{"formula": "triclinic InSeO5H", "sg": "P-1", "xc": "r²SCAN, intrinsic part, bands filled at 300 K", "spin Hall conductivity σSH from the r2SCAN meta-GGA [ħ/e S/cm]": 2, "σSH (r2SCAN, spin ∥ spin current) [ħ/e S/cm]": 0}